TASK gives an O vacancy with added N near the interface of orthorhombic Hf0.5Zr0.5O2(100) on amorphous Al2O3 (0.7 Å into the amorphous Al2O3 from interface 1) (remark: one site in one model; the glass itself may hold the carrier; the passivant doesn't stay bonded at the defect; the same calculation in HSE06 missed its lab check) a defect charge transition energy (+5/+4) above the valence band edge of orthorhombic Hf0.5Zr0.5O2 of 0.90 eV and a defect charge transition energy (+5/+3) above the valence band edge of orthorhombic Hf0.5Zr0.5O2 of 0.66 eV.
HISS gives V_O near the orthorhombic Hf0.5Zr0.5O2(100)/amorphous SiO2 interface (5.9 Å into the orthorhombic Hf0.5Zr0.5O2 from interface 1) (remark: one site in one model; the same calculation in HSE06 missed its lab check) a defect charge transition energy (+2/+1) above the valence band edge of orthorhombic Hf0.5Zr0.5O2 of 4.25 eV, a defect charge transition energy (+1/0) above the valence band edge of orthorhombic Hf0.5Zr0.5O2 of 4.74 eV, a defect charge transition energy (0/-1) above the valence band edge of orthorhombic Hf0.5Zr0.5O2 of 5.80 eV and a defect charge transition energy (-1/-2) above the valence band edge of orthorhombic Hf0.5Zr0.5O2 of 5.95 eV.